{"formula": "Ti6Nb2Pd3Pt", "sg": "I4mm", "xc": "DFT (r2SCAN)", "density of states within about 0.4 eV of the Fermi energy [states/eV per atom]": 1.128, "frequency of the highest optical mode at Γ in the computed cell [cm-1]": 279.7}
{"formula": "BaSrCuO2Se", "sg": "I4/mmm", "case": "+1% (001) biaxial strain", "xc": "WC", "density of states within about 0.4 eV of the Fermi energy [states/eV per atom]": 0.377}
{"formula": "ordered Ti5Al0.5Ga0.5", "sg": "C2/m", "xc": "DFT (r2SCAN)", "density of states within about 0.4 eV of the Fermi energy [states/eV per atom]": 1.180, "frequency of the highest optical mode at Γ in the computed cell [cm-1]": 306.4, "energy relative to the composition-weighted average of Ti5Al and Ti5Ga in their Cmmm forms [meV atom⁻¹]": 0.905}
{"formula": "Ca2Co2CSi", "sg": "C2/m", "xc": "N12", "density of states within about 0.4 eV of the Fermi energy [states/eV per atom]": 0.447}